At the r2SCAN level, ReCo<sub>2</sub>O<sub>6</sub> (P4<sub>2</sub>/mnm) shows a D<sub>calc</sub> of 7.86 g/cm^3, an E<sub>compound</sub> − E<sub>competing</sub> phases of 76 meV atom⁻¹ and an E<sub>coh</sub> of 5.26 eV atom⁻¹. As measured, MgCO3 (R-3c) has a density of 3.01 g/cm³ (magnesite, at STP) and a cohesive energy of 2707.7 kJ/mol (enthalpy of atomisation at 298 K). According to r2SCAN+rVV10, magnesite (MgCO<sub>3</sub>) has a D<sub>calc</sub> of 3.05 g/cm^3, an E<sub>compound</sub> − E<sub>competing</sub> phases of -178 meV atom⁻¹ and an E<sub>coh</sub> of 5.87 eV atom⁻¹.